Calculated properties

Task: estimate the r2SCAN+rVV10 with HSE06 band edges result for Pca21 PtGeSe(010) on Pm-3m BaSnO3(110), fit 4.
Answer: band offset VBM(PtGeSe) − VBM(BaSnO3) 2.37 eV and band offset CBM(PtGeSe) − CBM(BaSnO3) 0.685 eV

Task: estimate the r2SCAN+rVV10 with HSE06 band edges result for the rhombohedral lanthanum aluminate (10-14)/tetragonal CdZnTe2(100) [zincblende (110)] interface.
Answer: band offset VBM(LaAlO3) − VBM(CdZnTe2) -2.91 eV and band offset CBM(LaAlO3) − CBM(CdZnTe2) 0.808 eV

Q: What does r2SCAN+rVV10 with HSE06 band edges give for the rhombohedral gallium oxide (0001)/rhombohedral GST124(0001) interface?
A: The band offset VBM(Ga2O3) − VBM(GeSb2Te4) is -2.23 eV and the band offset CBM(Ga2O3) − CBM(GeSb2Te4) is 2.18 eV.

Task: estimate the r2SCAN+rVV10 with HSE06 band edges result for the cubic rubidium bromide (110)/orthorhombic calcium zirconate (001) interface.
Answer: band offset VBM(RbBr) − VBM(CaZrO3) -0.304 eV and band offset CBM(RbBr) − CBM(CaZrO3) -0.577 eV

Task: estimate the r2SCAN+rVV10 with HSE06 band edges result for Fm-3m RbCl(110) on I4/mmm Dy2O2Te(101) (remark: 4f levels left out).
Answer: band offset VBM(RbCl) − VBM(Dy2O2Te) -4.06 eV and band offset CBM(RbCl) − CBM(Dy2O2Te) 0.567 eV

Q: What does r2SCAN+rVV10 with HSE06 band edges give for the rhombohedral ZnPdF6(0001)/hexagonal silver cobalt oxide (0001) interface?
A: The band offset VBM(ZnPdF6) − VBM(AgCoO2) is -1.89 eV and the band offset CBM(ZnPdF6) − CBM(AgCoO2) is -0.780 eV.

Task: estimate the r2SCAN+rVV10 with HSE06 band edges result for Pbam PbZrO3(001) on I-4 Cu2ZnSnSe4(100).
Answer: band offset VBM(PbZrO3) − VBM(Cu2ZnSnSe4) -0.934 eV and band offset CBM(PbZrO3) − CBM(Cu2ZnSnSe4) 1.84 eV

Q: What does r2SCAN+rVV10 with HSE06 band edges give for the orthorhombic Ba3P4(110)/hexagonal indium nitride (11-20) interface?
A: The band offset VBM(Ba3P4) − VBM(InN) is 0.930 eV and the band offset CBM(Ba3P4) − CBM(InN) is 1.32 eV.

Task: estimate the r2SCAN+rVV10 with HSE06 band edges result for the orthorhombic lanthanum yttrium oxide (100)/tetragonal copper indium diselenide (110) interface.
Answer: band offset VBM(LaYO3) − VBM(CuInSe2) -1.98 eV and band offset CBM(LaYO3) − CBM(CuInSe2) 3.63 eV

Task: estimate the r2SCAN+rVV10 with HSE06 band edges result for the tetragonal barium tungstate (101)/trigonal SrMg2As2(10-11) interface.
Answer: band offset VBM(BaWO4) − VBM(SrMg2As2) -4.07 eV and band offset CBM(BaWO4) − CBM(SrMg2As2) 0.291 eV

Q: What does r2SCAN+rVV10 with HSE06 band edges give for the cubic gallium arsenide (110)/orthorhombic ZrGeTe4(010) interface?
A: The band offset VBM(GaAs) − VBM(ZrGeTe4) is 0.0813 eV and the band offset CBM(GaAs) − CBM(ZrGeTe4) is 0.749 eV.

Q: What does r2SCAN+rVV10 with HSE06 band edges give for the cubic boron arsenide (110)/cubic zinc telluride (110) interface?
A: The band offset VBM(BAs) − VBM(ZnTe) is 0.479 eV and the band offset CBM(BAs) − CBM(ZnTe) is 0.199 eV.

Q: What does r2SCAN+rVV10 with HSE06 band edges give for the tetragonal BST50(100) [perovskite (110)]/orthorhombic perovskite yttrium scandate (100) interface?
A: The band offset VBM(BaSrTi2O6) − VBM(YScO3) is 0.230 eV and the band offset CBM(BaSrTi2O6) − CBM(YScO3) is -2.77 eV.

Q: What does r2SCAN+rVV10 with HSE06 band edges give for F-43m AlP(110) on P63/mmc MoSe2(0001)?
A: The band offset VBM(AlP) − VBM(MoSe2) is -1.09 eV and the band offset CBM(AlP) − CBM(MoSe2) is -0.230 eV.

Task: estimate the r2SCAN+rVV10 with HSE06 band edges result for the cubic boron phosphide (110)/rhombohedral KPrTe2(10-14) interface (remark: 4f levels left out).
Answer: band offset VBM(BP) − VBM(KPrTe2) -0.332 eV and band offset CBM(BP) − CBM(KPrTe2) 0.0170 eV

Q: What does r2SCAN+rVV10 with HSE06 band edges give for the orthorhombic calcium sulfate (001)/cubic boron arsenide (110) interface?
A: The band offset VBM(CaSO4) − VBM(BAs) is -3.09 eV and the band offset CBM(CaSO4) − CBM(BAs) is 3.37 eV.

Task: estimate the r2SCAN+rVV10 with HSE06 band edges result for the monoclinic arsenic telluride (001)/rhombohedral Sb2Te2Se(0001) interface.
Answer: band offset VBM(As2Te3) − VBM(Sb2Te2Se) -0.0445 eV and band offset CBM(As2Te3) − CBM(Sb2Te2Se) 0.414 eV

Task: estimate the r2SCAN+rVV10 with HSE06 band edges result for the orthorhombic Ag5SbS4(010)/rhombohedral Bi2Te2Se(0001) interface, fit 2.
Answer: band offset VBM(Ag5SbS4) − VBM(Bi2Te2Se) -0.769 eV and band offset CBM(Ag5SbS4) − CBM(Bi2Te2Se) 0.415 eV

Q: What does r2SCAN+rVV10 with HSE06 band edges give for Pnma Sb2S3(100) on Pnma YCrO3(001)?
A: The band offset VBM(Sb2S3) − VBM(YCrO3) is 0.541 eV and the band offset CBM(Sb2S3) − CBM(YCrO3) is -2.11 eV.

Q: What does r2SCAN+rVV10 with HSE06 band edges give for the cubic strontium oxide (100)/orthorhombic calcium bromide (100) interface?
A: The band offset VBM(SrO) − VBM(CaBr2) is 3.83 eV and the band offset CBM(SrO) − CBM(CaBr2) is 2.72 eV.

Q: What does r2SCAN+rVV10 with HSE06 band edges give for the orthorhombic Sr2PdO3(101)/monoclinic Gd3BiO3(001) interface (remark: 4f levels left out)?
A: The band offset VBM(Sr2PdO3) − VBM(Gd3BiO3) is -2.52 eV and the band offset CBM(Sr2PdO3) − CBM(Gd3BiO3) is -1.11 eV.

Q: What does r2SCAN+rVV10 with HSE06 band edges give for the scheelite zirconium germanate (103)/orthorhombic RuGa2(111) interface?
A: The band offset VBM(ZrGeO4) − VBM(RuGa2) is -3.67 eV and the band offset CBM(ZrGeO4) − CBM(RuGa2) is 1.56 eV.

Q: What does r2SCAN+rVV10 with HSE06 band edges give for the orthorhombic copper zinc silicon sulfide (010)/B3 aluminum antimonide (110) interface?
A: The band offset VBM(Cu2ZnSiS4) − VBM(AlSb) is -0.919 eV and the band offset CBM(Cu2ZnSiS4) − CBM(AlSb) is 0.227 eV.

Q: What does r2SCAN+rVV10 with HSE06 band edges give for the cubic magnesium germanide (110)/cubic cadmium selenide (110) interface, fit 2?
A: The band offset VBM(Mg2Ge) − VBM(CdSe) is 1.57 eV and the band offset CBM(Mg2Ge) − CBM(CdSe) is 0.601 eV.